We ran r2SCAN+rVV10 on AuNbSe4 in P-1 and found that its volume per atom is 22.4 Å^3/atom.
When NaCu3Mg2Ru2O12 in Pn-3 is calculated with r2SCAN+U, the volume per atom is 10.1 Å^3/atom.
We ran r2SCAN meta-GGA on SrNi2N2 in I41/amd and found that its volume per atom is 15.2 Å^3/atom.
When SnSi6 in C2/m is calculated with r2SCAN meta-GGA, the volume per atom is 21.6 Å^3/atom.